Computed values

With PBEsol, we obtain for orthorhombic MnCoB2 (#26) (8 GPa) an electronic density of states near the Fermi level (within about 0.2 eV) of 0.671 states/eV per atom, a spin polarization ratio near the Fermi energy of -31.12 %, a maximum site-projected spin moment of 1.548 μB, a MCA energy (positive for easy-axis anisotropy) of 0.001 meV atom⁻¹, a MCA energy density (+ easy axis, − easy plane) of 0.022 MJ/m³ and a μ_orb of the most magnetic element of 0.009 μB.
Calculations on monoclinic Co2Ge3 (#15) with mBEEF yield an electronic density of states near the Fermi level (within about 0.2 eV) of 0.402 states/eV per atom.
With HSE06, we obtain for HfFePd6 (P4/mmm) an electronic density of states near the Fermi level (within about 0.2 eV) of 0.190 states/eV per atom, a spin polarization ratio near the Fermi energy of 5.15 % and a maximum site-projected spin moment of 3.912 μB.
With PBEsol, we obtain for cubic Y2Zr6SO (#225) (lattice parameters set to Sc2Zr6SO values) an electronic density of states near the Fermi level (within about 0.2 eV) of 0.723 states/eV per atom.
With r²SCAN, we obtain for TaCr2B4 (Immm) (on the lattice of VCr2B4) an electronic density of states near the Fermi level (within about 0.2 eV) of 0.534 states/eV per atom.
With BEEF-vdW, we obtain for tetragonal Fe4Co3Ni (#139) an electronic density of states near the Fermi level (within about 0.2 eV) of 1.028 states/eV per atom, a spin polarization ratio near the Fermi energy of -75.01 % and a maximum site-projected spin moment of 2.707 μB.
With r²SCAN, we obtain for tetragonal LuScSi (#139) an electronic density of states near the Fermi level (within about 0.2 eV) of 0.993 states/eV per atom.
Calculations on K2IrBr6 (Fm-3m) with rMGGAC yield an electronic density of states near the Fermi level (within about 0.2 eV) of 0.962 states/eV per atom.
Calculations on Ta2Ti3 (C2/m) with r²SCAN yield an electronic density of states near the Fermi level (within about 0.2 eV) of 1.802 states/eV per atom.
With MS-B86bl, we obtain for A7 P (R-3m) (-2% biaxial strain in the (0001) plane) an electronic density of states near the Fermi level (within about 0.2 eV) of 0.184 states/eV per atom and a mean Fermi speed of 7.032 10⁵ m/s.
Calculations on tetragonal MnFeAu4Ga2 (#123) (lattice parameters set to MnFePt4Ga2 values) with HISS yield an electronic density of states near the Fermi level (within about 0.2 eV) of 0.250 states/eV per atom, a spin polarization ratio near the Fermi energy of -30.67 % and a maximum site-projected spin moment of 4.390 μB.
With MS0, we obtain for T′-La2CuO4 (I4/mmm) (+1.6% biaxial strain in the (100) plane) an electronic density of states near the Fermi level (within about 0.2 eV) of 0.104 states/eV per atom.